First-principles data

## Al4NiCoIr2 in P4/mmm, Ag substitutional on Ni, 1 in 4
r2SCAN+rVV10 results
substitution energy: 1.5 eV

## Ta3Zr2Ge4 in P2_1/c, Sc substitutional on Ta (14-fold site), 1 in 12
r2SCAN+SOC results
remark: doubtful: it includes the strain energy of another functional's geometry
substitution energy: -0.8 eV

## Cr3Si-type PtMo3, Bi substitutional on Pt, 1 in 8
DFT-PBEsol results
remark: doubtful
substitution energy: 2.1 eV

## AuKRbP in P2_1/m, Pb substitutional on Au, 1 in 8
LAK results
remark: doubtful: it includes the strain energy of another functional's geometry
substitution energy: 2.2 eV